We ran optB88-vdW on rev-vdW-DF2 geometries on an ordered monolayer of the aminosilane C8H21NSi (O-H* + R-SiMe2(NMe2) → O-SiMe2R* + HNMe2, R = butyl) on hydroxylated rutile SnO2(110), with 4.7 terminal OH and 4.7 bridging OH per nm² (molecular coverage 3.11 nm⁻², 2 per periodic cell) (remark: not checked against measurements; sensitive to the slab's thickness) and found that its reaction energy per molecule (from the uncoated surface and the gas, negative if favourable) is -0.79 eV.

We ran r2SCAN on HSE06 geometries on the S<sub>O</sub>-Ca<sub>Hf</sub> associate in m-hafnium(IV) oxide (charge +1, spin 1/2, on the O site with 3 Hf at a mean 2.08 Å, about C1 symmetry, nucleus: O with 4 Hf at 2.12 to 2.28 Å, 2.82 Å from the atom with the most spin) (remark: this charge is never the stable one; in a test radical the isotropic part was over 25% off the all-electron value) and found that its isotropic ¹⁷O hyperfine coupling a is -5.18 MHz and its axial ¹⁷O hyperfine coupling b (A∥ = a + 2b) is -2.29 MHz.